When monoclinic Cs5USe5 (space group C2/m, No. 12) is calculated with r2SCAN+rVV10, the separation of the two highest valence bands in the VBM spin channel is 0.00 eV.
When triclinic CsFeHfS3 (space group P-1, No. 2) is calculated with DFT (r2SCAN), the separation of the two highest valence bands in the VBM spin channel is 0.17 eV.
We ran DFT (r2SCAN) on trigonal CaMn2P2 (space group P-3m1, No. 164) and found that its separation of the two highest valence bands in the VBM spin channel is 0.03 eV.
When spinel LiCrGeO4 (space group Imma, No. 74) is calculated with r2SCAN+U, the separation of the two highest valence bands in the VBM spin channel is 0.40 eV.